| Compound | Case | Theory | Hole mass (harmonic mean over directions) [m_e] |
|---|---|---|---|
| MoSe2 | ultrathin sheet | LDA | 0.615 |